DFT results

[DFT-HSE06] SnNa2Br4 (Cmmm, #65), neutral missing Br atom (5-fold site), 28-atom host supercell, chemical potentials taken from the elemental phases: defect formation enthalpy ΔH_f = 3.20 eV
[DFT-r2SCAN] SnGe2Se2Te (Cmc21, #36): volume per atom = 28.5 A^3/atom
[SG4] BiSn6Ni (C2/m, #12), (110) face, 3.4 Å thick layer: density of states N(E) averaged over approximately E_F ± 0.2 eV = 0.606 states/eV per atom
[DFT-HSE06] germanium(II) telluride (R-3m, #166), atomically thin sheet, 2-layer stack: VBM depth below vacuum = 4.29 eV
[N12] Al2CdS3Se (P1, #1), neutral Cd antisite on the Al site (site 1 of 2), periodic cell with 35 atoms: calculated largest eigenvalue gap in the neighborhood of the Fermi level = 2.445 eV, calculated ε(lowest unoccupied) − ε(highest occupied) = 0.000 eV
[DFT-HSE06] Cs2GeF2Cl4 (I4/mmm, #139), (100) face, 14.0 Å thick layer: specific surface energy = 0.09 J/m2
[TM] pyrochlore Pt2Tl2O7, In replacing Tl, site fraction 1/8: calculated largest eigenvalue gap in the neighborhood of the Fermi level = 0.965 eV, calculated ε(lowest unoccupied) − ε(highest occupied) = 0.965 eV
[AM05] WHfSi (Pnma, #62), C replacing Si, site fraction 1/8 (remark: doubtful: it includes the strain energy of another functional's geometry): substitution energy = 2.27 eV
[r2SCAN+D3(BJ)] PdPt5Te12 (C2/m, #12): density of states N(E) averaged over approximately E_F ± 0.4 eV = 0.339 states/eV per atom
[DFT-r2SCAN] Fe7Mn (Cmmm, #65), (010) face, 3.9 Å thick layer (remark: doubtful): specific surface energy = 2.38 J/m2
[DFT-r2SCAN] CsCu2Cl2I (P21/m): volume per atom = 29.0 A^3/atom
[DFT-PBEsol] Au6Zn8Sn (R-3): density of states N(E) averaged over approximately E_F ± 0.4 eV = 0.256 states/eV per atom
[PBEsol+DMFT] CaCu7O12 (Im-3): largest persistent d-electron local moment in the paramagnet = 0.131 μ_B, maximum short-time (τ = 0) d-shell moment = 0.986 μ_B
[DFT-PBEsol] Pt2Y3Si3 (Cmcm, #63), (110) face, 7.8 Å thick layer: vacuum work function = 3.31 eV
[BEEF-vdW] Zr5S2 (C2/c, #15), (001) face, 6.4 Å thick layer: vacuum work function = 3.73 eV
[DFT-PBEsol] PbSn2InCo2 (Cmmm, #65): density of states N(E) averaged over approximately E_F ± 0.4 eV = 0.752 states/eV per atom, largest normal-mode wavenumber at the simulation cell's Brillouin-zone center = 213.2 cm-1, formation energy referenced to the P4/mbm phases of CoInSn and CoSnPb = 4.069 meV/atom